Relaxed structures from a DFT study of C on As's site next to S on As's site in GaAs (F-43m)

They can include metastable forms, forms that only their symmetry keeps from distorting, and reference structures, such as a clean host or a free molecule. Many lattices were held, and may come from another functional. Learned potentials proposed many of the starting structures, and made any amorphous part.

A supercell with the defect (106 As, 1 C, 108 Ga and 1 S atoms), relaxed in r2SCAN:
216
Lattice="0 0 -17.0037 17.0042 0 0 0 -17.0043 0" pbc="T T T"
Ga 2.836 -14.193 -16.997
Ga 8.494 -8.494 -17.001
Ga 14.193 -2.835 -16.997
As 1.399 -15.655 -15.661
As 1.43 -4.188 -15.665
As 4.188 -1.43 -15.665
As 15.655 -1.399 -15.661
As 7.08 -15.59 -15.589
As 12.76 -15.593 -15.594
As 4.247 -12.757 -15.589
As 9.918 -12.756 -15.591
As 15.593 -12.76 -15.594
As 1.416 -9.92 -15.589
As 7.081 -9.919 -15.592
As 12.756 -9.919 -15.591
As 4.231 -7.06 -15.612
As 9.919 -7.081 -15.592
As 15.589 -7.08 -15.589
As 7.06 -4.232 -15.612
As 12.757 -4.247 -15.589
As 9.919 -1.416 -15.589
Ga 2.825 -16.997 -14.199
Ga 0.007 -14.215 -14.215
Ga 5.665 -14.171 -14.171
Ga 11.341 -14.176 -14.175
Ga 2.832 -11.342 -14.173
Ga 8.503 -11.338 -14.171
Ga 14.176 -11.341 -14.175
Ga 0.001 -8.496 -14.174
Ga 5.668 -8.488 -14.185
Ga 11.338 -8.503 -14.171
Ga 8.488 -5.668 -14.185
Ga 14.171 -5.665 -14.171
Ga 2.827 -5.615 -14.208
Ga 5.615 -2.827 -14.208
Ga 11.342 -2.832 -14.173
Ga 16.998 -2.825 -14.199
Ga 8.496 -0.001 -14.174
Ga 14.215 -0.007 -14.215
As 4.246 -15.594 -12.763
As 9.918 -15.591 -12.756
As 15.592 -15.592 -12.761
As 1.412 -12.775 -12.776
As 7.083 -12.754 -12.753
As 12.755 -12.755 -12.755
As 4.247 -9.911 -12.764
As 9.919 -9.919 -12.754
As 15.591 -9.918 -12.756
As 1.421 -7.059 -12.78
As 7.081 -7.081 -12.756
As 12.754 -7.083 -12.753
As 4.243 -4.243 -12.757
As 9.911 -4.247 -12.764
As 15.594 -4.246 -12.763
As 1.416 -1.416 -12.767
As 7.059 -1.421 -12.78
As 12.775 -1.412 -12.776
Ga 2.83 -14.176 -11.342
Ga 8.501 -14.174 -11.334
Ga 14.176 -14.176 -11.34
Ga 0.004 -11.346 -11.345
Ga 5.664 -11.334 -11.338
Ga 11.338 -11.338 -11.336
Ga 2.831 -8.49 -11.348
Ga 8.502 -8.502 -11.337
Ga 14.174 -8.501 -11.334
Ga 0.003 -5.66 -11.342
Ga 5.663 -5.662 -11.338
Ga 11.334 -5.664 -11.338
Ga 2.824 -2.824 -11.339
Ga 8.49 -2.83 -11.348
Ga 14.176 -2.83 -11.341
Ga 0.004 -0.004 -11.34
Ga 5.66 -0.003 -11.342
Ga 11.346 -0.004 -11.345
As 1.417 -15.59 -9.917
As 7.08 -15.593 -9.919
As 12.756 -15.591 -9.919
As 4.247 -12.756 -9.917
As 9.919 -12.755 -9.919
As 15.591 -12.756 -9.919
As 1.418 -9.917 -9.919
As 7.083 -9.919 -9.919
As 12.755 -9.919 -9.919
As 4.247 -7.082 -9.92
As 9.919 -7.083 -9.919
As 15.593 -7.08 -9.919
As 1.416 -4.247 -9.918
As 7.082 -4.247 -9.92
As 12.756 -4.247 -9.917
As 4.247 -1.416 -9.918
As 9.917 -1.418 -9.919
As 15.59 -1.417 -9.917
Ga 0.002 -14.174 -8.494
Ga 5.661 -14.182 -8.492
Ga 11.336 -14.174 -8.501
Ga 2.829 -11.345 -8.487
Ga 8.5 -11.339 -8.501
Ga 14.174 -11.337 -8.501
Ga 0.004 -8.49 -8.49
Ga 5.663 -8.503 -8.503
Ga 11.339 -8.5 -8.501
Ga 2.831 -5.663 -8.499
Ga 8.503 -5.663 -8.503
Ga 14.182 -5.661 -8.492
Ga 0.006 -2.827 -8.493
Ga 5.663 -2.831 -8.499
Ga 11.345 -2.829 -8.487
Ga 2.827 -0.007 -8.493
Ga 8.49 -0.004 -8.49
Ga 14.174 -0.002 -8.494
As 4.243 -15.603 -7.066
As 9.918 -15.592 -7.082
As 15.59 -15.59 -7.079
As 1.423 -12.778 -7.058
As 7.082 -12.757 -7.083
As 12.754 -12.754 -7.084
As 4.248 -9.914 -7.076
As 9.92 -9.92 -7.084
As 15.592 -9.918 -7.082
As 1.414 -7.057 -7.058
As 7.087 -7.087 -7.087
As 12.757 -7.082 -7.083
As 4.248 -4.248 -7.083
As 9.914 -4.248 -7.076
As 15.603 -4.243 -7.066
As 1.415 -1.415 -7.069
As 7.057 -1.414 -7.058
As 12.778 -1.423 -7.058
Ga 8.496 -14.178 -5.662
Ga 14.172 -14.172 -5.665
Ga 0.002 -11.342 -5.663
Ga 5.661 -11.345 -5.663
Ga 11.338 -11.338 -5.664
Ga 2.826 -8.491 -5.657
Ga 8.504 -8.504 -5.666
Ga 14.178 -8.496 -5.662
Ga 5.667 -5.668 -5.68
Ga 11.345 -5.661 -5.663
Ga 2.838 -2.838 -5.65
Ga 8.491 -2.826 -5.657
Ga 11.342 -0.002 -5.663
Ga 16.999 -16.999 -5.637
Ga 2.824 -14.22 -5.617
Ga 0.02 -5.624 -5.608
Ga 14.22 -2.824 -5.617
Ga 5.624 -0.02 -5.608
As 7.084 -9.924 -4.251
As 9.924 -7.084 -4.251
As 1.431 -15.66 -4.177
As 7.072 -15.595 -4.242
As 12.758 -15.591 -4.247
As 4.243 -12.762 -4.245
As 9.918 -12.758 -4.247
As 15.591 -12.758 -4.247
As 1.418 -9.918 -4.246
As 12.758 -9.918 -4.247
As 4.262 -7.073 -4.24
As 15.595 -7.072 -4.242
As 7.073 -4.262 -4.24
As 1.418 -4.16 -4.159
As 12.762 -4.243 -4.245
As 4.16 -1.418 -4.16
As 9.918 -1.418 -4.246
As 15.66 -1.431 -4.177
Ga 14.197 -17.001 -2.837
Ga 5.618 -14.216 -2.824
Ga 11.339 -14.18 -2.831
Ga 17.001 -14.197 -2.837
Ga 8.492 -11.35 -2.829
Ga 2.826 -11.348 -2.828
Ga 14.18 -11.339 -2.831
Ga 0.015 -8.485 -2.832
Ga 5.665 -8.515 -2.834
Ga 11.35 -8.492 -2.829
Ga 2.833 -5.651 -2.849
Ga 8.515 -5.665 -2.834
Ga 14.216 -5.618 -2.824
Ga 5.651 -2.833 -2.85
Ga 11.348 -2.826 -2.828
Ga 8.485 -0.015 -2.832
Ga 0.221 -2.595 -2.592
Ga 2.595 -0.222 -2.592
As 4.174 -15.654 -1.432
As 15.658 -15.658 -1.405
As 9.911 -15.598 -1.417
As 1.416 -12.768 -1.417
As 7.06 -12.779 -1.422
As 12.777 -12.777 -1.413
As 4.248 -9.924 -1.417
As 9.918 -9.918 -1.418
As 15.598 -9.911 -1.417
As 1.431 -7.054 -1.402
As 7.066 -7.066 -1.434
As 12.779 -7.06 -1.422
S 4.212 -4.212 -1.426
As 9.924 -4.248 -1.417
As 15.653 -4.174 -1.432
C 1.415 -1.415 -1.419
As 7.054 -1.431 -1.402
As 12.767 -1.416 -1.417
Ga 2.536 -2.536 -0.162
Ga 0.222 -0.222 -0.228
Ga 5.637 -16.983 0
Ga 8.496 -14.176 -0.003
Ga 14.218 -14.218 -0.007
Ga 0.006 -11.343 -0.008
Ga 5.664 -11.347 -0.001
Ga 11.347 -11.347 -0.003
Ga 2.827 -8.508 -0.008
Ga 14.176 -8.496 -0.003
Ga 11.347 -5.665 -0.001
Ga 5.649 -5.649 -0.017
Ga 16.984 -5.637 0
Ga 8.508 -2.828 -0.008
Ga 11.343 -0.006 -0.007
